DFT results

Task: estimate the B3LYP-D4/C-PCM result for the second intermediate on the aqueous HF + H3O⁺ pathway for breaking the Zr-O bond of the Zr(OH)3-OZr(OH)3 cluster representing ZrO2 (3 further explicit waters, etchant at 1 mol/L, its parts already together, a path on which the metal first binds the new group; at this point: with the bond whole and a new group other than water on the metal).
Answer: length of the Zr–O bond to the leaving group 2.168 Å, Zr-F bond length (entering group) 1.990 Å and bond angle between the newly attached and departing groups 89 deg